Computed values

CoGeTe (001) (space group Pbca, #61), 16.5 Å slab
functional: DFT-PBEsol
electron affinity: 4.7 eV

TaGaOCl4 (space group C2, #5), nanosheet, layer count 2
functional: DFT (LDA)
electron affinity: 5.3 eV

Cd5SSeTe3 (010) (space group Cm, #8), 8.9 Å slab
functional: HISS
electron affinity: 3.7 eV

Rb2AgNiF6 (110) (space group Fm-3m, #225), 8.9 Å slab
functional: hybrid DFT (HSE06)
remark: doubtful
electron affinity: 5.9 eV

CdInPSe (11-20) (space group R3m, #160), 8.4 Å slab
functional: EV93
electron affinity: 3.6 eV

CdSnGe2O6 (space group C2/c), (001) surface, 5.3 Å film
functional: hybrid DFT (HSE06)
electron affinity: 3.4 eV

SrSnS2 (100) (space group P21/m, #11), 4.2 Å slab
functional: SCAN+rVV10
electron affinity: 2.3 eV

MgGaAs (space group C2), (100) surface, 11.1 Å film
functional: DFT (LDA)
electron affinity: 4.4 eV

Ba2Si (space group Pnma), (010) surface, 7.9 Å film
functional: WC
electron affinity: 0.9 eV

ZnAlSbTe (11-20) (space group R3m, #160), 6.5 Å slab
functional: DFT-PBEsol
electron affinity: 4.6 eV

Ga6Se5S (space group Cm, #8), nanosheet, layer count 2
functional: DFT (LDA)
remark: doubtful
electron affinity: 4.3 eV

RbK4CuSb2 (11-20) (space group R-3m, #166), 11.8 Å slab
functional: DFT (LDA)
electron affinity: 1.8 eV